Calculated properties

Crystal & Symmetry & System & Functional & Result \\
\hline
CaMg$_2$Ru & No. 63 & - & PBEsol & E$_f$ 0.06 eV/atom \\
Ba$_3$OSi & No. 74 & - & PBEsol & mean atomic volume 29.5 Å3/atom \\
Ag$_2$Al$_8$Ni$_3$Rh$_3$ & No. 123 & - & HSE06 & E$_f$ -0.71 eV/atom \\
Al$_5$As$_7$Ga$_3$P & No. 6 & +1.6% [001] uniaxial strain, lateral dimensions fixed & PET-OMAD-S (machine-learned potential) & E$_{strained}$ − E$_{unstrained}$ 2.336 meV atom⁻¹; uniaxial stress σ (positive in tension) 2.046 GPa \\